At the PBEsol level, polar o-HfO2 with 3.12% of the cations replaced by Ca and 1.56% of the O sites left vacant as compensation ((001) film at 0% biaxial strain, one quasi-random Hf31CaO63 cell, uniform polarization reversal with oxygen crossing the cation planes, through Pbcm) (remark: the same calculation in r2SCAN+rVV10 missed its lab check; real films switch at far lower fields) shows an intrinsic coercive field from the path's steepest slope (forward) of 18.7 MV/cm and an intrinsic coercive field from the path's steepest slope (backward) of 18.7 MV/cm.
According to rev-vdW-DF2 on r²SCAN+rVV10 geometries, single Nb atom on freestanding monolayer 1H-MoS2 with one Mo and three adjacent S atoms removed from the upper face (remark: the same calculation in r2SCAN+rVV10 missed its lab check) has a binding energy (at its deepest site, against the free atom, positive if bound) of 9.07 eV, an energy relative to the free atom (at the transition state for passing through) of -7.20 eV, an energy relative to an adatom on the pristine sheet (at its deepest site) of -6.10 eV and an energy relative to an adatom on the pristine sheet (at the transition state for passing through) of -4.23 eV.
At the transition-state theory on HSE06-D3(BJ)//r²SCAN+rVV10 level, MoCl5 adsorbed on a full inhibitor layer of pivalic acid (bound by tBuCOOH + OH* → C5H9O2* + H2O; 3.6 per nm²) on amorphous Al2O3 with 7.2 OH per nm² (1.11 nm² cell, gas at 10 Pa) (remark: not checked against measurements; one patch of a glass that a learned potential made; the slab has a lower form; with estimated vibrations) shows a log10 of the equilibrium fractional coverage by the intact molecule, ignoring reactions (400 °C) of -9.7.
At the r²SCAN+rVV10 level, wurtzite BeO, 180° domain wall, (31-40) wall plane (an IDB* with a kink every 3½ cells, whose step moves those kinks, at -4% biaxial strain across the polar axis) shows a mean bond length of Be (inside a domain) of 1.606 Å, a mean bond length of Be (at the wall) of 1.598 Å and a mean bond length of Be (at the moving wall's transition state) of 1.595 Å.
According to PBEsol + Boltzmann transport, Co2YSi2 in I4/mmm, #139 (remark: the same calculation in r2SCAN missed its lab check) has a phonon-limited resistivity at 373 K (along a) of 23.1 μΩ cm, a phonon-limited resistivity at 373 K (along c) of 12.8 μΩ cm and a phonon-limited resistivity at 373 K (averaged over directions) of 18.2 μΩ cm.
According to r²SCAN ΔSCF, an O atom (neighbours Ga at 1.91 Å (which has 3 O), Zn at 1.93 Å (4 O), Zn at 2.02 Å (3 O), Zn at 2.09 Å (4 O); 2.68 Å from the defect) at an O vacancy holding one H (charge -1; as H on metal; the missing O was bonded to 1 In, 1 Ga and 1 Zn; nearest metals In at 1.5 Å, Ga at 1.7 Å, Zn at 1.9 Å, Zn at 3.4 Å and Zn at 3.4 Å) in InGaZnO4 (amorphous, low density, 5.24 g/cm³) (remark: not checked against measurements; a learned potential made the glass; metals trap two of the electrons, and in HSE06 such forms are almost never as stable as charge +1; without the cell's charged background, about 0.2 eV higher per unit of positive charge) has a core-level O 1s binding-energy shift (relative to its element's mean in the defect-free film) of 0.05 eV.
According to transition-state theory on optB88-vdW//r²SCAN+rVV10, tetrakis(tert-butoxo)hafnium adsorbed on amorphous Ta2O5 with 4.7 OH per nm² (1.27 nm² cell) (remark: not checked against measurements; crowded by its periodic images; one patch of a glass that a learned potential made; the slab has a lower form) has a Arrhenius activation energy of molecular desorption (250 °C) of 2.56 eV, a log10 of the rate constant of molecular desorption in s⁻¹ (150 °C) of -8.5, a log10 of the rate constant of molecular desorption in s⁻¹ (250 °C) of -2.6, a log10 of the rate constant of molecular desorption in s⁻¹ (350 °C) of 1.3 and a log10 of the rate constant of molecular desorption in s⁻¹ (450 °C) of 4.1.
At the r²SCAN+rVV10//rev-vdW-DF2 level, the H-elimination step cyclo[CH2CH2CH2CH2CH2]* → cyclo[CH2CH2CH2CH2CH]* + H* on an Ru(0001) slab (remark: not checked against measurements) shows a reaction energy (each species adsorbed separately) of -0.39 eV.
According to r²SCAN on r²SCAN+rVV10 geometries, a surface O atom (bonded to 3 Hf, and to Hf of the adsorbate; 0.4 Å below the adsorbate-free surface's top heavy atom; one of 2 alike) beside the adsorbed product of the step HfCp(NMe2)3 → Hf(C5H5)(NMe2)2* + NMe2* on bare monoclinic-phase HfO2 (-111) substrate (coverage 0.76 per nm²) (remark: the product may have lower forms) has a Bader charge of O (ground state) of -1.36 e and a Bader charge of O (with the core hole, counting its charge) of -0.83 e.
According to rev-vdW-DF2, CH3C(CH2)(CH3)NH2 adsorbed on the Rh(111) surface (remark: this method missed its lab check) has a formation energy (against CH4(g), NH3(g) and H2(g)) of 1.66 eV.
According to r²SCAN-D4//ωB97X-D3(BJ), the gas-phase insertion ScBr3 + SiH2 → Sc(SiH2Br)Br2 (remark: the same calculation in ωB97M-V missed its lab check on transition metals' reaction enthalpies; the bond is only partly broken in the product) has a reaction enthalpy at 298 K of -187.4 kJ/mol.
At the LC-ωPBE-D3(BJ)/SMD//B3LYP-D4 with no outer waters level, the aqueous conversion of [Ge(C6H5O7)(OH)2(H2O)]⁻ (octahedral, singlet, ligand bound by 1 alcohol O and 2 carboxyl O, protonated at carboxyl O) to [Ge(C6H6O7)(OH)3]⁻ (trigonal bipyramidal, singlet, ligand bound by 1 alcohol O and 1 carboxyl O, protonated at carboxyl O ×2) (balanced by liquid water; ligand, in any protonation state: citrate) (remark: not checked against measurements) shows a standard Gibbs energy change at 25 °C of 3.5 kJ/mol.
According to scalar-relativistic Hartree-Fock, an isolated neutral K–Sb atom pair (lowest electronic state found, relative to the separate atoms) (remark: not checked against measurements) has an interaction energy (2 Å apart) of 6.662 eV, an interaction energy (2.2 Å apart) of 4.066 eV, an interaction energy (2.4 Å apart) of 2.133 eV, an interaction energy (2.6 Å apart) of 1.028 eV and an interaction energy (2.8 Å apart) of 0.388 eV.
According to ωB97M-V//ωB97X-D3(BJ), dissociative attachment of a free electron to an isolated ZrS molecule to form Zr⁻ and S (remark: not checked against measurements; a ground state's spin is unsure; spin-contaminated; an atom's spin-orbit lowering may be too small) has a thermochemical threshold energy at 0 K of 5.16 eV.
At the scalar-relativistic PBE0 level, an isolated pair of neutral Y and Au atoms (lowest electronic state found, relative to the separate atoms) (remark: not checked against measurements) shows an interaction energy (0.35 Å apart) of 10399.9 eV, an interaction energy (0.4 Å apart) of 7163.2 eV, an interaction energy (0.45 Å apart) of 5022.5 eV, an interaction energy (0.5 Å apart) of 3563.9 eV, an interaction energy (0.6 Å apart) of 1925.7 eV and an interaction energy (0.7 Å apart) of 1121.0 eV.
According to RPBE//rev-vdW-DF2, SiI3OH(ads) → SiI2OH(ads) + I(ads) on tetragonal MoSi2(110) (Mo/Si termination) (remark: the barrier may be too low, as DFT didn't follow the whole path) has an activation barrier from the adsorbed reactant of 0.13 eV and an energy of the transition state relative to the gas-phase reactant of -1.20 eV.
At the PBE0-D3(BJ)//ωB97X-D3(BJ) level, the gas-phase ion-pair formation e⁻ + PMe2Ph → PMePh⁺ + CH3⁻ + e⁻ (remark: not checked against measurements) shows a thermochemical threshold energy at 0 K of 10.17 eV.
At the optB88-vdW//rev-vdW-DF2 level, the reaction CF2CO* → CF2* + CO* on Ir(211) (remark: not checked against measurements) shows a reaction energy (each species adsorbed separately) of -1.76 eV.
According to r2SCAN, Ta at the coincidence interface of Mo(110) with Ti-terminated TiN(111) (one solute atom per 0.98 nm², matched at 14:13 surface cells, rotated by 0.8°, TiN strained by 0.2% and -2.7%) (remark: not checked against measurements; an idealized interface, with no sites tried inside the TiN) has a segregation energy from a substitutional site in bulk Mo (negative if bound) (most stable site) of 0.08 eV.
At the r2SCAN level, substitutional Zn neighboring an O interstitial in diamond cubic Si (in its lowest form at each charge) shows a relaxation volume (charge -1, Fermi level at the valence band top) of 12.3 Å³, a relaxation volume (charge -1, Fermi level at the conduction band bottom) of 15.1 Å³, a slope of the formation energy with tensile biaxial strain in the (001) plane (charge -1, Fermi level at the valence band top, minimum over orientations) of -116 meV/%, a slope of the formation energy with tensile biaxial strain in the (001) plane (charge -1, Fermi level at the valence band top, maximum over orientations) of -49 meV/%, a slope of the formation energy with tensile strain under uniaxial stress along [110] (charge -1, Fermi level at the valence band top, minimum over orientations) of -113 meV/% and a slope of the formation energy with tensile strain under uniaxial stress along [110] (charge -1, Fermi level at the valence band top, maximum over orientations) of 4 meV/%.
At the r2SCAN level, Ge (Fd-3m) with Te on 0.463% of the Ge sites (2.0×10²⁰ cm⁻³) (periodic array of neutral dopants, at the undoped r2SCAN lattice, no spin-orbit coupling, conduction band edge taken at L) (remark: not checked against measurements; its carriers are neither clearly free nor bound) shows a share of the conduction band edge on Te of 1.4 % and a spin splitting of the conduction band edge (minority minus majority) of 0.004 eV.
At the r²SCAN + T-matrix and Boltzmann transport level, an Al-on-Sn substitution in rutile SnO2 in P42/mnm, #136 (charge -1, no free-carrier scattering, 1e20 defects/cm³) (remark: this method missed its lab check on dopants that give free carriers; the defect's scattering is probably a little low) shows a mean phonon-defect scattering rate (1.5 THz) of 0.90 ns⁻¹, a mean phonon-defect scattering rate (2 THz) of 2.8 ns⁻¹, a mean phonon-defect scattering rate (3 THz) of 14 ns⁻¹, a mean phonon-defect scattering rate (4 THz) of 41 ns⁻¹, a mean phonon-defect scattering rate (6 THz) of 82 ns⁻¹ and a mean phonon-defect scattering rate (8 THz) of 95 ns⁻¹.
At the r2SCAN level, an Al-on-Si substitution neighboring an O-site vacancy in quartz (SiO2) in P3221, #154 (charge +1) shows a Bader charge of Si (one atom 3.3 Å from the defect's centre) of 3.23 e, a Bader charge of O (one atom 3.6 Å from the defect's centre) of -1.61 e, a Bader charge of Si (one atom 3.8 Å from the defect's centre) of 3.23 e, a Bader charge of O (one atom 4.1 Å from the defect's centre) of -1.66 e, a Bader charge of Si (one atom 4.2 Å from the defect's centre) of 3.22 e and a Bader charge of O (one atom 4.8 Å from the defect's centre) of -1.61 e.
According to RPBE//rev-vdW-DF2, Sc(CH3NC(CH3)NCH2) on the Al/Sc-terminated Al3Sc(111) surface (remark: the same calculation in rev-vdW-DF2 missed its lab check) has a formation energy (against Sc(s), CH4(g), NH3(g) and H2(g)) of 4.46 eV.